{"formula": "non-crystalline In-Ga oxide of metal composition In:Ga = 1:1", "case": "In atom (bonded to 5 O; 3.47 Å from the defect) at an O vacancy (charge 0; the missing O was bonded to 3 Ga; nearest metals Ga at 1.5 Å, Ga at 1.7 Å, Ga at 2.5 Å, In at 3.0 Å and Ga at 3.3 Å)", "xc": "r²SCAN", "remark": "such values missed their lab check, which had only other elements; a learned potential made the glass", "quadrupole coupling C_Q of ¹¹⁵In [MHz]": -201, "field-gradient asymmetry η": 0.70}